[DFT-PBEsol] tetragonal ordered Sn0.5Ge0.5O2 in P-421m: volume = 10.8 Å³ per atom
[DFT-PBE] InAlN2 in Pna21: volume = 13.0 Å³ per atom
[DFT-PBEsol] cubic Na2NbO6Ta in Fm-3m: volume = 12.2 Å³ per atom
[MACE-MPA-0+D3(BJ) (machine-learned potential)] rhombohedral AlGaLa2O6 in R-3: volume = 11.4 Å³ per atom